DFT results

With RPBE//rev-vdW-DF2, we obtain for SiN adsorbed on Si-terminated PtSi(011) (axes b < a < c) (remark: the same calculation in rev-vdW-DF2 missed its lab check) a formation energy referenced to gas-phase NH3, SiH4 and H2 of 1.08 eV.
With RPBE//rev-vdW-DF2, we obtain for BF2/Mo(110) (remark: the same calculation in rev-vdW-DF2 missed its lab check) a formation energy referenced to gas-phase HF, BH3 and H2 of -2.75 eV.
With rev-vdW-DF2, we obtain for Co(tmeda)Cl adsorbed on Co/Si-terminated CoSi(100) precovered with 16.6 Si per nm² (1.56 nm² cell, tmeda: tetramethylethylenediamine) (remark: this method missed its lab check on clean surfaces; an adsorbed state may be short-lived) a formation energy referenced to solid Co and gas-phase CH4, NH3, HCl and H2 of 2.82 eV.
Calculations on SiH3SiH2SiH2 adsorbed on Si-terminated tetragonal MoSi2(112) precovered with 12.1 O per nm² (1.24 nm² cell) with RPBE//rev-vdW-DF2 (remark: the same calculation in rev-vdW-DF2 missed its lab check on clean surfaces; the surface itself rearranges; the layer has a lower arrangement that the search missed; may include a further rebuilding of the surface) yield a ΔE_form (ref. SiH4(g) and H2(g)) of 0.56 eV and an adsorption energy penalty vs. the clean surface (positive = weaker binding) of 0.75 eV.
With RPBE//rev-vdW-DF2, we obtain for Ni(CH2CHCH2)Cp adsorbed on Ni-terminated δ-Ni2Si(100) (axes b < a < c) (remark: the same calculation in rev-vdW-DF2 missed its lab check) a formation energy (against Ni(CH2CHCH2)Cp(g)) of -1.29 eV and a formation energy referenced to solid Ni and gas-phase CH4 and H2 of 9.34 eV.
With optB88-vdW//rev-vdW-DF2, we obtain for SiH(CH3)2/Ru(0001) (remark: the same calculation in rev-vdW-DF2 missed its lab check) a formation energy referenced to gas-phase CH4, SiH4 and H2 of -1.45 eV.
With RPBE//rev-vdW-DF2, we obtain for OC(O)CFO adsorbed on Cu(111) (remark: the same calculation in rev-vdW-DF2 missed its lab check) a formation energy ΔEf with respect to gaseous H2O, CH4, HF and H2 of 5.16 eV.
With rev-vdW-DF2, we obtain for cyclo[C(CH2CH3)CH2CH2CH2CH2]* on Ni/Si-terminated NiSi(111) (remark: this method missed its lab check) a ΔE_form (ref. CH4(g) and H2(g)) of 4.00 eV.
Calculations on AlH(CH3) on Al/Ni-terminated NiAl(110) in the presence of preadsorbed CO (8.5 × 10¹⁴ cm⁻²) (0.94 nm² cell) with optB88-vdW//rev-vdW-DF2 (remark: the same calculation in rev-vdW-DF2 missed its lab check on clean surfaces; the layer rearranges into a higher form than its reference, and a lower one may exist) yield a formation energy from bulk Al and gaseous CH4 of -0.13 eV.
With RPBE//rev-vdW-DF2, we obtain for Al(CH3CH(CH2)CH3)Br adsorbed on Al-terminated γ-TiAl(110) (remark: the same calculation in rev-vdW-DF2 missed its lab check) a ΔE_form (ref. Al(s), HBr(g), CH4(g), H2(g)) of 1.38 eV.
With RPBE//rev-vdW-DF2, we obtain for CoH(PF3)2/CoAl(110) with mixed Al/Co termination (remark: the same calculation in rev-vdW-DF2 missed its lab check; some starts fell apart, so it may be short-lived) a ΔE_form (ref. Co(s), HF(g), PH3(g), H2(g)) of -3.26 eV.
Calculations on Zn(acac) adsorbed on Pt(111) (acac: acetylacetonate) with r2SCAN+rVV10//rev-vdW-DF2 (remark: the same calculation in rev-vdW-DF2 missed its lab check) yield a ΔE_form (ref. Zn(s), CH4(g), H2O(g), H2(g)) of 3.44 eV.
With rev-vdW-DF2, we obtain for CCHCCHCO/Co(0001) (remark: this method missed its lab check) a formation energy referenced to gas-phase CH4, H2O and H2 of 6.21 eV.
Calculations on interstitial H near the interface of Al2O3 on GaN(0001) (0.8 Å into the GaN from interface 2, the N face, (000-1), of GaN against Al2O3, bonded to 1 N at charge +1, bonded to 3 Al at charge -1, Fermi level at the VBM of GaN, against H2 molecules) with DFT-HSE06 (remark: one site in one model; its depth differs with its charge; not checked against measurements) yield a ΔHf (q = -1) of 3.88 eV.
With r2SCAN+rVV10//rev-vdW-DF2, we obtain for CH3CNHCH3/Ir(111) (remark: the same calculation in rev-vdW-DF2 missed its lab check) a formation energy referenced to gas-phase CH4, NH3 and H2 of 1.39 eV.
With RPBE//rev-vdW-DF2, we obtain for CH2CN adspecies on the Al termination of RuAl(100) (remark: the same calculation in rev-vdW-DF2 missed its lab check) a formation energy referenced to gas-phase CH4, NH3 and H2 of 3.08 eV.
Calculations on Si-terminated IrSi(011) slab (axes b < a < c) carrying adsorbed B2 with rev-vdW-DF2 (remark: this method missed its lab check) yield a ΔE_form (ref. BH3(g) and H2(g)) of -1.22 eV.
With HISS, we obtain for a water interstitial (H2O or 2 OH) in a-InGaZnO4 (low density, 5.24 g cm⁻³) (at a site beside a void where it rests at charge 0 as two hydroxyls, with O bonded to Zn at 2.10 Å, Zn at 2.25 Å, In at 2.26 Å, and O bonded to Ga at 1.93 Å, Zn at 1.95 Å, Fermi level at the conduction band minimum, against water vapour) (remark: a learned potential made the glass; not checked against measurements, and a related check on crystals missed; without dispersion; one site in one model) a charged-state formation energy (q = 0) of -0.99 eV.
Calculations on a single Si vacancy in the near-interface region of HfO2 on (001)-oriented Si (0.3 Å into the Si from interface 1, the upper (001) face of Si against HfO2, at a site bonded to 2 O + 2 Si, Fermi level at the VBM of Si, against Si) with HISS (remark: one site in one model; includes a wider rearrangement of the stack; not checked against measurements) yield a ΔHf (q = 0) of 3.04 eV.
Calculations on the nitrogen adatom on the HfSi (210) facet terminated by Si (axis convention b < c < a) with optB88-vdW//rev-vdW-DF2 (remark: the same calculation in rev-vdW-DF2 missed its lab check) yield a ΔE_form (ref. NH3(g) and H2(g)) of -0.60 eV.
Calculations on oxygen vacancy in amorphous In–Ga–O (In:Ga = 1:5) (mean over 16 sites with 3 Ga around the O site, Fermi level at the conduction band minimum, against ½O2) with DFT-HSE06 (remark: a learned potential made the glass; not checked against measurements) yield a charged-state formation energy (q = 0) of 3.87 eV.
Calculations on the N-for-O substitution in amorphous Ga-Zn oxide with 1 Ga to every 5 Zn (at an O site originally bonded to Ga at 1.87 Å, Zn at 2.02 Å, Zn at 2.03 Å, Zn at 2.12 Å, Fermi level at the conduction band minimum, against ½N2 and ½O2) with DD-PBE0 (remark: a learned potential made the glass; not checked against measurements, and a related check on crystals missed; a single hole may be bound too weakly; one site in one model) yield a charged-state formation energy (q = 0) of 4.80 eV.
Calculations on interstitial molecular N2 in amorphous In-Ga-Zn-O with In:Ga:Zn of 2:1:2 (mean over sites beside voids, Fermi level at the conduction band minimum, against N2 gas) with HSE06 (relaxed in HSE06) (remark: a learned potential made the glass; not checked against measurements; without dispersion) yield a charged-state formation energy (q = 0) of 1.26 eV.
Calculations on an O vacancy near the interface of amorphous Al2O3 on amorphous In3GaZn2O8 (3.2 Å into the amorphous Al2O3 from interface 2, at a site bonded to 3 Al, Fermi level at the VBM of amorphous In3GaZn2O8, against O2 molecules) with HISS (remark: one site in one model; a nearby site is lower; a lower state of another sort isn't counted; not converged with the cell's size; a lower structure may be missing; not checked against measurements) yield a ΔHf (q = +2) of -1.31 eV.